First-principles data

The (10-10) surface plane of Zn<sub>3</sub>Cu<sub>2</sub>Ni [P-3m1, trigonal] (3.5 Å film) was studied in PET-OMat-S (machine-learned potential), where its surface energy equals 1.3 J/m2.